Simulation summary

Task: estimate the DFT (PBEsol) result for the band of the O-H stretch of OH bonded to Hf (the lower in wavenumber of 2 such; one mode per cell) at the reacting site before the step O-HfCl(OH)2* + H2O → O-Hf(OH)3* + HCl (earlier: HfCl4 binds at O-H and loses Cl as HCl, then H2O replaces the grafted group's Cl with OH, releasing HCl (twice)) on OH-terminated α-cristobalite SiO$_2$(101) with 4.9 single Si-OH groups per nm² (A$_{cell}$ = 1.6 nm²).
Answer: mean bond distance of the stretching bonds 0.973 angstrom